{"formula": "SrSn4Te5", "sg": "Immm", "case": "holes", "xc": "HSE06 + spin-orbit coupling", "highest power factor over relaxation time (300 K) [×10¹⁰ W/(m K² s)]": 16}